[DFT-PBEsol] ScGe2TaO6 (space group Amm2): average electron effective mass = 0.55 m_0
[DFT-PBEsol] SnSiS4 (space group #82): average electron effective mass = 0.40 m_0
[HISS+SOC] CdCa4SrS6 (space group #12) (remark: doubtful): average electron effective mass = 0.43 m_0
[HISS] Al2Ga4Sb3P3 (space group #156): average electron effective mass = 0.20 m_0
[vdW-DF3-opt2] Cs2CaI2Cl2 (space group I4/mmm): average electron effective mass = 0.43 m_0
[rSCAN] MgHg3S4 (space group #215): average electron effective mass = 0.10 m_0
[rev-vdW-DF2] PtSn2Se6 (space group #162): average electron effective mass = 0.12 m_0
[DFT-r2SCAN] HfInF5 (space group #44): average electron effective mass = 0.75 m_0
[DFT-HSE06] BaSe3 (space group #7) (remark: doubtful: it relaxed to a cell whose proportions differ from the given one's by over 8%): average electron effective mass = 0.60 m_0
[DFT-r2SCAN] Be3CdSeTe3 (space group #38): average electron effective mass = 0.22 m_0
[DFT (LDA)] Sc2Sr2O5 (space group #12): average electron effective mass = 0.91 m_0
[r2SCAN+D3(BJ)] Zn2Cd2SeS3 (space group #5): average electron effective mass = 0.16 m_0
[DFT-r2SCAN] SnLi2MgSe4 (space group #82): average electron effective mass = 0.35 m_0
[DFT-r2SCAN] InAuHf (space group #216): average electron effective mass = 0.36 m_0
[DFT-r2SCAN] Al4As3Sb (space group #160): average electron effective mass = 0.32 m_0
[DFT-r2SCAN] BiRhZr (space group #216): average electron effective mass = 1.53 m_0
[r2SCAN+D3(BJ)] Bi2NbTaO10 (space group #38): average electron effective mass = 0.99 m_0
[DFT-PBEsol] TlMgCsF4 (space group #107) (remark: doubtful): average electron effective mass = 0.61 m_0
[DFT-r2SCAN] BiAuRb2 (space group #63): average electron effective mass = 0.23 m_0
[LAK] Ca2PdH4 (space group I4/mmm): average electron effective mass = 0.27 m_0
[HSE06+D3(BJ)] TiAs2O6H2 (space group #147): average electron effective mass = 1.52 m_0
[rVV10] PSF3 (space group #31): average electron effective mass = 0.61 m_0
[DFT-r2SCAN] Pb2Cs2Cl5Br (space group #38): average electron effective mass = 0.33 m_0
[DFT (LDA)] SnLiRbCl6 (space group #149): average electron effective mass = 0.89 m_0
[SCAN+rVV10] In2P2S2Te5Se (space group #1): average electron effective mass = 0.66 m_0
[DFT-r2SCAN] GeSnSSe (space group Cm) (remark: doubtful: it relaxed to a cell whose proportions differ from the given one's by over 8%): average electron effective mass = 0.27 m_0
[DFT-r2SCAN] GaInBAs3 (space group #44) (remark: doubtful: the gap is so narrow that the bands may be inverted): average electron effective mass = 0.06 m_0
[DFT-PBEsol] AlSc2GaN4 (space group #8): average electron effective mass = 0.39 m_0
[AM05] ZnSiN2 (space group #156): average electron effective mass = 0.24 m_0
[DFT-r2SCAN] Al4GaP5 (space group #82) (remark: doubtful): average electron effective mass = 0.33 m_0
[DFT-PBEsol] Li3Cs3As2 (space group #166): average electron effective mass = 0.19 m_0
[DFT-PBEsol] Ba3P2Se8 (space group #166) (remark: doubtful: the gap is so narrow that the bands may be inverted): average electron effective mass = 0.17 m_0